gas-phase reaction As(OtBu)3 + H2O → As(OH)(OtBu)2 + tBuOH
functional: r2SCAN-D4//PBE0-D3(BJ)
remark: not checked against measurements
heat of reaction at 298 K (ΔH, negative if exothermic): -4.6 kJ/mol